Simulation summary

GGA-PBEsol predicts that the BrCl₃Li₄ (0 1 0) surface (C2/m, monoclinic) (3.6-Å-thick slab) (remark: doubtful) has a ⟨d_NN⟩ of 2.307 angstrom and a closest atom–atom distance of 2.285 angstrom.
GGA-PBEsol predicts that AgPt (P4/mmm, tetragonal) has a volume per atom of 16 Å³ per atom.
GGA-PBE predicts that Zr replacing Nb (Zr_Nb) in C₃HfNbW₂ (R3m, rhombohedral) (1 out of 4) has a length of lattice vector a of 3.154 angstrom, a c-axis length of 30.41 angstrom, a ⟨d⟩ from the doped site to its 3 NNs of 2.273 angstrom and a relative variation of the volume per atom of 1.064 %.
r2SCAN meta-GGA gives a neutral La vacancy defect (v_La) in alpha-ThSi2-type lanthanum disilicide (30-atom supercell) a D(E) averaged from about 0.4 eV below to about 0.4 eV above E_F of 0.410 states/eV per atom.